Simulation summary

DFT-PBEsol gives chalcopyrite silver aluminum disulfide (space group I-42d, no. 122) (remark: without LO-TO splitting) a highest zone-center phonon of 435 cm-1.
PET-OMat-S (machine-learned potential) gives InGa2Sb3 (space group Imm2) an elastic Debye temperature of 217.6 K.